{"compound": "amorphous SiO₂ surface with 4.1 F atoms per nm²", "system": "reaction F* + MoCl5 → Cl* + MoFCl4, 1.45 nm² slab cell, gas phase at 10 Pa", "method": "transition-state theory on rev-vdW-DF2//r2SCAN+rVV10", "remark": "this method missed its lab check on sticking probabilities; one patch of a glass that a learned potential made; the slab has a lower form", "Arrhenius activation energy at 250 °C, relative to the adsorbed state [eV]": 1.07, "log10(k/s⁻¹) from the adsorbed state at 250 °C": 1.7, "log10(k_rev/s⁻¹) at 250 °C": 8.1, "log10 of the reactive uptake coefficient at 250 °C": -11.5}
{"compound": "amorphous Si3N4 with 4.3 NH2 and 4.3 NH per nm²", "system": "reaction N-H* + HfCp(NMe2)3 → N-Hf(C5H5)(NMe2)2* + HNMe2 (HfCp(NMe2)3 = (cyclopentadienyl)tris(dimethylamido)hafnium) at a full inhibitor layer of hexafluoroacetylacetone (enol) (bound by Hhfac + NH2* → C5HO2F6* + NH3; 1.7 per nm²), less one molecule per cell,, 1.16 nm² cell, gas at 10 Pa", "method": "transition-state theory on optB88-vdW//r2SCAN+rVV10", "remark": "not checked against measurements; its edge-sharing tetrahedra may be unusually reactive; one patch of a glass that a learned potential made; the slab has a lower form; with estimated vibrations", "Arrhenius activation energy at 250 °C, relative to the adsorbed state [eV]": 0.65, "log10(k/s⁻¹) from the adsorbed state at 250 °C": 4.8, "log10(k_rev/s⁻¹) at 250 °C": 9.4, "log10 of the reactive uptake coefficient at 250 °C": -1.9}
{"compound": "a-Al₂O₃ slab with 7.2 surface OH per nm²", "system": "reaction [CH3S]* + Mo(CO)6 → [CH3S]Mo(CO)5* + CO at a full inhibitor layer of methanethiol (bound by MeSH + OH* → CH3S* + H2O; 4.5 per nm²), less one molecule per cell,, 1.11 nm² slab cell, gas phase at 10 Pa", "method": "transition-state theory on HSE06-D3(BJ)//r2SCAN+rVV10", "remark": "not checked against measurements; an unconfirmed saddle; one patch of a glass that a learned potential made; the slab has a lower form; with estimated vibrations", "Arrhenius activation energy at 250 °C, relative to the adsorbed state [eV]": 1.05, "log10(k/s⁻¹) from the adsorbed state at 250 °C": 2.0, "log10(k_rev/s⁻¹) at 250 °C": 5.7, "log10 of the reactive uptake coefficient at 250 °C": -7.4}